Relaxed structures from a DFT study of a Si dangling bond (backed by three C) near the interface of SiO2 on 4H-SiC(11-20)

They can include metastable forms and reference structures, such as a clean host or a free molecule. Learned potentials proposed many of the starting structures, and made any amorphous part.

A reaction's end (C80H6O57Si106), relaxed in HSE06:
249
Lattice="10.6618 0 0 0 10.0772 0 0.455 0.5969 26.1351" pbc="T T T"
C 8.105 2.115 0.544
Si 2.802 0.15 0.632
C 2.828 2.075 0.597
C 6.416 9.521 0.62
Si 8.118 0.211 0.73
Si 4.573 5.19 0.741
C 4.551 7.077 0.672
Si 6.343 7.621 0.676
Si 1.026 2.635 0.78
Si 6.332 2.727 0.786
C 0.935 4.53 0.793
C 6.336 4.596 0.838
Si 9.923 5.353 0.804
C 10.051 7.221 0.752
C 1.079 9.513 0.759
Si 1.175 7.67 0.903
Si 9.022 2.728 2.149
Si 5.45 0.147 2.168
Si 0.128 0.171 2.232
Si 3.699 2.666 2.195
C 7.273 7.108 2.232
Si 9.048 7.772 2.244
C 3.675 9.616 2.203
C 9.016 9.658 2.24
C 5.462 2.035 2.269
C 0.12 2.054 2.27
C 3.685 4.55 2.255
C 9.029 4.62 2.283
Si 1.913 5.161 2.3
Si 7.252 5.225 2.324
Si 3.72 7.712 2.259
C 1.986 7.031 2.383
C 2.794 2.058 3.746
C 8.134 2.088 3.727
C 6.358 9.616 3.729
Si 2.801 0.167 3.753
Si 8.128 0.195 3.766
Si 1.013 2.679 3.8
Si 6.352 2.681 3.79
C 1.018 4.561 3.827
C 6.35 4.572 3.823
Si 4.58 5.199 3.791
Si 9.913 5.213 3.816
C 4.615 7.099 3.781
C 9.918 7.114 3.79
Si 1.038 7.719 3.831
Si 6.382 7.732 3.772
C 1.029 9.609 3.769
Si 0.134 0.168 5.311
Si 5.465 0.167 5.286
C 0.128 2.058 5.329
C 5.463 2.059 5.318
Si 3.686 2.683 5.295
Si 9.018 2.693 5.295
C 3.689 4.573 5.322
C 9.02 4.58 5.336
Si 1.916 5.203 5.344
Si 7.245 5.208 5.341
C 7.257 7.104 5.313
Si 3.702 7.724 5.311
Si 9.027 7.734 5.32
C 3.69 9.613 5.294
C 9.015 9.625 5.303
C 1.926 7.098 5.352
Si 2.8 0.168 6.835
Si 8.129 0.173 6.84
C 2.795 2.062 6.833
C 8.126 2.067 6.837
C 4.589 7.101 6.842
Si 6.362 7.728 6.843
C 1.022 9.616 6.849
C 6.353 9.616 6.83
Si 1.019 2.686 6.863
Si 6.35 2.687 6.854
C 1.025 4.575 6.873
C 6.355 4.576 6.869
Si 4.582 5.206 6.856
Si 9.913 5.21 6.863
C 9.918 7.106 6.854
Si 1.032 7.728 6.87
C 5.459 2.064 8.388
C 10.788 2.066 8.403
Si 3.682 2.686 8.372
Si 9.014 2.691 8.382
C 3.692 4.575 8.389
C 9.023 4.579 8.391
Si 1.918 5.208 8.403
Si 7.249 5.21 8.396
C 1.923 7.103 8.398
C 7.254 7.104 8.377
Si 3.698 7.725 8.373
Si 9.028 7.73 8.385
C 3.686 9.614 8.373
C 9.016 9.619 8.377
Si 5.462 10.246 8.372
Si 10.792 10.25 8.387
C 2.787 2.059 9.898
C 8.12 2.066 9.918
Si 1.014 2.69 9.946
Si 6.345 2.689 9.929
C 1.031 4.578 9.94
C 6.362 4.577 9.931
Si 4.587 5.205 9.922
Si 9.919 5.21 9.919
C 4.595 7.099 9.895
C 9.926 7.105 9.916
Si 1.034 7.731 9.928
Si 6.369 7.729 9.909
C 1.014 9.623 9.926
C 6.348 9.618 9.91
Si 2.792 10.244 9.91
Si 8.124 10.249 9.911
Si 3.669 2.682 11.426
C 9.035 4.581 11.45
C 7.283 7.107 11.435
Si 3.707 7.715 11.422
C 3.679 9.605 11.445
C 9.008 9.624 11.444
Si 5.443 10.254 11.443
C 5.444 2.068 11.465
C 10.773 2.082 11.505
Si 9.003 2.693 11.456
C 3.698 4.565 11.455
Si 1.932 5.212 11.472
Si 7.259 5.21 11.461
C 1.933 7.105 11.453
Si 9.053 7.737 11.451
Si 10.783 10.26 11.466
C 2.736 2.038 12.905
C 4.653 7.04 12.89
Si 6.386 7.746 12.944
C 8.084 2.05 12.985
Si 6.329 2.687 13.016
C 1.081 4.623 13.042
C 6.379 4.571 13.015
Si 4.6 5.163 12.996
Si 9.951 5.233 12.961
C 9.958 7.116 12.992
Si 1.076 7.747 13.002
C 1.001 9.623 12.999
C 6.302 9.635 12.975
Si 2.768 10.236 12.977
Si 8.082 10.23 12.974
Si 1.017 2.725 13.054
Si 3.573 2.605 14.422
Si 8.977 2.734 14.433
Si 3.86 7.689 14.386
C 5.362 2.053 14.542
C 9.035 4.614 14.469
Si 7.285 5.31 14.49
C 2.077 7.21 14.521
C 7.266 7.167 14.487
Si 9.023 7.707 14.512
C 3.713 9.53 14.473
C 8.987 9.562 14.451
Si 10.695 10.221 14.498
C 10.724 2.042 14.582
C 3.727 4.508 14.578
Si 1.994 5.331 14.585
Si 5.446 10.229 14.569
H 8.495 9.937 15.355
H 2.888 2.106 15.629
O 4.758 7.283 15.724
O 5.542 2.739 15.802
O 0.962 5.068 15.812
O 9.701 6.928 15.836
O 0.547 9.461 15.849
O 3.035 9.484 15.766
O 6.223 9.466 15.8
O 6.426 5.061 15.861
Si 10.018 5.321 15.899
Si 1.773 8.408 15.945
O 8.465 2.344 15.957
O 0.342 2.442 15.967
Si 4.998 4.299 15.971
Si 6.299 7.825 15.96
Si 9.698 2.817 16.927
H 4.217 0.705 17.216
O 9.61 4.434 17.203
H 4.82 1.117 17.343
O 1.667 7.632 17.346
O 4.358 4.565 17.416
O 6.922 7.515 17.429
O 9.707 2.088 18.331
Si 1.716 7.812 18.947
Si 7.14 8.137 18.921
Si 4.536 4.266 18.985
O 8.584 8.881 18.988
O 3.291 8.051 19.235
O 5.832 9.067 19.163
O 4.025 2.792 19.317
O 0.605 8.927 19.34
O 6.093 4.351 19.377
O 3.671 10.423 19.727
O 1.378 6.496 19.836
Si 9.315 2.133 19.893
O 3.691 5.302 19.861
Si 4.392 9.023 19.891
Si 9.817 9.224 20.001
O 7.764 2.486 20.104
O 7.17 7.091 20.145
Si 3.299 1.764 20.296
O 1.715 2.034 20.273
O 9.67 0.68 20.446
Si 6.877 3.713 20.641
O 10.156 3.217 20.736
Si 2.441 5.717 20.787
Si 0.973 3.008 21.324
O 7.744 4.882 21.319
O 1.707 4.437 21.42
O 9.727 8.438 21.4
O 4.609 8.63 21.438
Si 7.172 6.361 21.586
O 3.717 1.838 21.85
O 5.842 3.238 21.761
O 3.023 6.607 22.011
O 5.66 6.347 22.178
Si 4.41 7.351 22.401
Si 5.02 2.233 22.694
O 8.108 7.023 22.722
O 1 2.324 22.8
Si 8.988 8.369 22.826
O 5.905 0.941 23.018
O 7.992 9.59 23.153
Si 7.198 0.671 23.949
O 4.396 7.869 23.926
O 8.087 2.028 23.963
O 10.128 8.285 23.979
O 4.566 2.936 24.061
O 10.045 3.779 24.085
Si 0.862 3.139 24.184
O 2.232 4.016 24.364
O 7.598 4.559 24.466
Si 8.651 3.306 24.779
Si 3.646 3.67 25.145
Si 3.959 8.341 25.394
Si 10.302 8.977 25.421
O 6.485 10.474 25.406
Si 7.77 5.789 25.534
O 7.447 7.408 25.486
O 3.872 9.978 25.497
O 9.15 10.109 25.548
O 0.769 2.45 25.65
O 4.314 5.098 25.561
O 0.967 9.95 25.552
O 9.377 5.646 25.708
O 2.471 7.739 25.722
H 6.018 2.888 25.755
H 1.915 5.527 26.057
